Calculated properties

| Formula | Space group | Case | Method | Remark | Result |
|---|---|---|---|---|---|
| zinc orthovanadate | R-3m, #166 | - | DFT (PBEsol) | - | average electronic part of the relative permittivity 4.852; n_avg (long-wavelength limit, mean over directions) 2.203; signed birefringence (n_ε − n_ω) 0.047 |
| TaNiGa | - | (110) film, about 12 Å thick, with Al for the outermost Ga | HSE06 hybrid DFT | - | mean density of states in a window of roughly ±0.2 eV centred on E_F 0.387 states/eV per atom |
| La2RuSi(11-20) surface | R3m, #160 | t_film = 10.4 Å | DFT-LDA | - | work function 3.33 eV |
| ordered Mg0.5Zn0.5La | Fm-3m, #225 | - | r2SCAN meta-GGA | - | lattice parameter along the a axis 7.716 angstrom |
| ScBiS2 | - | thin film exposing the (010) face, film thickness ca. 7 Å, Miller–Bravais indices {11-20} in the underlying hexagonal lattice | r2SCAN meta-GGA | - | electron affinity χ 3.95 eV |
| Sc3Sb2S(11-20) surface | P-3m1, #164 | t_film = 7.8 Å | r2SCAN+SOC | doubtful: it includes the strain energy of another functional's geometry | specific surface energy 0.98 J m⁻² |
| NbWMo2 | Immm, #71 | - | PBEsol+DMFT | - | maximum dynamically screened moment of a d shell in the paramagnetic state 0.052 Bohr magnetons; largest unscreened (instantaneous) d-shell local moment 1.744 Bohr magnetons; quasiparticle mass renormalization 1.070 |
| ordered Mg0.25Zn0.75S0.5Te0.5 | Pm, #6 | - | SevenNet-0 (machine-learned potential) | - | cell volume per atom 25.5 Å3/atom |
| CsCdAs | P4/nmm | (100) surface, 13.8 Å film | HISS | - | electron affinity χ 2.19 eV |
| TiHg | - | (101) film, about 14 Å thick, with Cd for the outermost Hg | r2SCAN meta-GGA | doubtful | work function 4.43 eV |
| Pb3TeO4I2 | Amm2 | (010) surface, 8.6 Å film | HSE06 hybrid DFT | - | electron affinity χ 4.52 eV |
| ordered Cd0.5Hg0.5O(11-20) surface | R-3m, #166 | t_film = 5.2 Å | DFT (PBEsol) | - | electron affinity χ 4.37 eV |
| Hf3Al2(1 0 0) surface | P42/mnm, #136 | t_film = 15.0 Å | HSE06 hybrid DFT | - | work function 3.83 eV |
| CuAl2-type Ta2Ni | - | germanium-on-nickel substitution, 1/8 substitution | HSE06 hybrid DFT | - | mean density of states in a window of roughly ±0.4 eV centred on E_F 0.622 states/eV per atom |
| ordered Ga0.4Al0.6P | C2, #5 | silicon-on-aluminum substitution (site 2 of 2), 1/9 substitution | DFT (PBEsol) | - | substitution energy E_sub 1.59 eV |
| Ra2PdO3 | Immm, #71 | - | HSE06 hybrid DFT | - | theoretical smallest direct gap 2.077 eV |